DFT results

Formula, Space group, Functional, Result
NaFe₁₁O₁₆, "C2, monoclinic", r²SCAN+U, net magnetic moment 0.8 μB per atom
CrSbO₃, "R3c, rhombohedral", r²SCAN+rVV10, density 6.03 g/cm³; energy above competing phases 123 meV/atom; cohesive energy 4.86 eV/atom